DFT results

The etch step (*O)SiF3 + FNO(g) → *ONO + SiF4(g) (FNO breaking the last Si-O back bond; once the site has reacted with 2 HF) on OH-terminated amorphous SiO2 (4.1 OH nm⁻²) (Si site, reactant r(Si-F) = 1.56, 1.57, 1.57 Å and r(Si-O) = 1.60 Å, rupture of the 1.60 Å bond, A_cell = 1.45 nm²) was studied in r2SCAN+rVV10 (remark: one patch of a glass that a learned potential made; one site of one small amorphous model; the surface is metastable, as it has a lower form), where its change in the cell's outward dipole (after the step, with any gaseous product gone, from the surface before the step) equals 0.03 e Å.
The etch step (*Ge)2(*SiCl)GeCl + H(g) → (*Ge)(*SiCl)GeHCl + *Ge• (H• breaking the Ge-Ge back bond) on dimerized Si0.5Ge0.5(100)-(2×1) with all dimer atoms singly capped by chlorine (at a site with one Ge that starts bonded to Cl at 2.16, Ge at 2.44, Ge at 2.45 and Si at 2.47 Å, whose 2.45 Å bond breaks, 1.22 nm² cell) was studied in r2SCAN+rVV10 (remark: one random arrangement of the alloy), where its change in the cell's outward dipole (with the products adsorbed, from the surface before the step) equals 0.04 e Å.
Within r2SCAN+rVV10, the etch step (*Si)2(*SiH)Si(CH3) + H2O(g) → (*Si)2Si(CH3)(OH) + *SiH2 (H2O breaking the Si-Si dimer bond) on dimerized Si(100)-(2×1) with one terminal Si-H bond per dimer atom (lateral cell size: 1.18 nm²) is found to have a change in the cell's outward dipole (at the transition state, from the surface before the step) of 0.13 e Å, a Hirshfeld charge of the reacting O atom (at the transition state) of -0.15 e, a Hirshfeld charge of the reacting H atom (at the transition state) of 0.09 e and a change in the cell's outward dipole (with the products adsorbed, from the surface before the step) of 0.11 e Å.
The etch step (*Ge)2(*GeH)GeH + HBr(g) → (*Ge)2GeHBr + *GeH2 (HBr breaking the Ge-Ge dimer bond) on dimerized Ge(100)-(2×1) with one terminal Ge-H bond per dimer atom (lateral cell size: 1.28 nm²) was studied in r2SCAN+rVV10, where its change in the cell's outward dipole (at the transition state, from the surface before the step) equals -0.56 e Å, its Hirshfeld charge of the reacting Br atom (at the transition state) equals -0.28 e, its Hirshfeld charge of the reacting H atom (at the transition state) equals -0.04 e and its change in the cell's outward dipole (with the products adsorbed, from the surface before the step) equals -0.19 e Å.
Within r2SCAN+rVV10, the etch step HBr(g) → Br (on 1 Si) + H (on 1 N) (HBr splitting its H-Br bond, starting over Si and N) on adsorbate-free β-Si3N4(10-10) (lateral cell size: 1.32 nm²) (remark: the product has a lower form) is found to have a change in the cell's outward dipole (with the products adsorbed, from the surface before the step) of 0.06 e Å.